Calculated properties

Cs2Pm2PaSe6 (space group C2/m)
functional: r2SCAN+rVV10
sizes of spin moments without 4f moments (with spin-orbit coupling, Pa): 0.93 μB
net spin moment without 4f moments (with spin-orbit coupling): 0.95 μB per formula unit

Cs2Ho2PaS6 (space group C2/m)
functional: r2SCAN+rVV10
sizes of spin moments without 4f moments (with spin-orbit coupling, Pa): 0.88 μB
net spin moment without 4f moments (with spin-orbit coupling): 0.95 μB per formula unit